Calculated properties

Task: estimate the PBEsol ΔSCF on r2SCAN+rVV10 geometries result for a surface Co atom (bonded to 9 Co, and to Cl of the adsorbate; 0.1 Å above the adsorbate-free surface's top heavy atom; one of 6 alike) beside reacted AlCl3 (split into AlCl (on Co) and 2 × Cl (on Co)) on clean (0001) surface of cobalt (θ = 1.19 nm⁻²) (remark: its lab check passed, but had no case like this; its calibration, in a metal, may not carry over; other products may be lower; about the mean of a spin-split line).
Answer: Co 2p3/2 BE (vs. E_F, one-point calibration to experiment) 778.17 eV